ZrHf<sub>2</sub>Mg<sub>3</sub>N<sub>6</sub> in C2/m by r2SCAN meta-GGA => effective mass of electrons 0.38 m₀
Cs3CeHo2Te6 in C2/m by r²SCAN+rVV10 => effective mass of electrons 4.30 m₀
Rb2MoOBr5 in I4mm, tetragonal by r²SCAN+U+rVV10 => effective mass of electrons 5.20 m₀
EuLiK<sub>2</sub>Cl<sub>6</sub> in Fm-3m by r²SCAN+rVV10 => effective mass of electrons 5.30 m₀
MgK<sub>3</sub>Cl<sub>5</sub> in I4/mcm by r²SCAN+rVV10 => effective mass of electrons 0.44 m₀
PuAgCs<sub>2</sub>I<sub>6</sub> in C2/m by r²SCAN+rVV10 => effective mass of electrons 15.00 m₀
U<sub>2</sub>SrCs<sub>2</sub>O<sub>7</sub> in I4/mmm by r²SCAN+U => effective mass of electrons 4.80 m₀
Cs2AgBr7 in I4/mmm by r²SCAN+rVV10 => effective mass of electrons 0.21 m₀
argyrodite Li<sub>6</sub>O<sub>5</sub>PCl by r2SCAN meta-GGA => effective mass of electrons 0.59 m₀
InCoCl<sub>6</sub> in C2 by r²SCAN+U+rVV10 => effective mass of electrons 4.10 m₀
AcSiS<sub>3</sub> in P2<sub>1</sub>/c by r²SCAN+rVV10 => effective mass of electrons 2.00 m₀
C<sub>15</sub>H<sub>15</sub>N<sub>3</sub>O<sub>3</sub>S in P-1 by r²SCAN+rVV10 => effective mass of electrons 3.60 m₀
ZrO<sub>6</sub>S in Pnma by r2SCAN meta-GGA => effective mass of electrons 1.60 m₀
Bi<sub>2</sub>TeS<sub>2</sub> in R3m by r²SCAN+rVV10 => effective mass of electrons 0.31 m₀
NH<sub>8</sub>F<sub>5</sub> in I4<sub>1</sub>/a by r²SCAN+rVV10 => effective mass of electrons 0.62 m₀
Rb<sub>6</sub>BrCl<sub>5</sub> in C2/m by r²SCAN+rVV10 => effective mass of electrons 0.43 m₀